First-principles data

With PBEsol, we obtain for ScRuSi (Pnma) a rigidity modulus of 57 GPa and a Young's modulus E of 153 GPa.
With r2SCAN+rVV10, we obtain for tetragonal La4Sb2Te (I4/mmm) a rigidity modulus of 32 GPa and a Young's modulus E of 81 GPa.